Simulation summary

Compound	Case	Functional	Remark	Electron affinity (vertical) [eV]	Adiabatic electron affinity (EA_a) [eV]	Vertical photodetachment energy of the anion [eV]
gaseous NiH(iPr-amd)	name: (N,N'-diisopropylacetamidinato)hydridonickel	ωB97M-V//ωB97X-D3(BJ)	not checked against measurements	0.76	1.10	1.26